InAlO₃ (P6₃/mmc) was studied in r²SCAN, where its lowest Γ-point phonon frequency excluding acoustic modes (imaginary reported as negative) equals -164.7 cm^-1.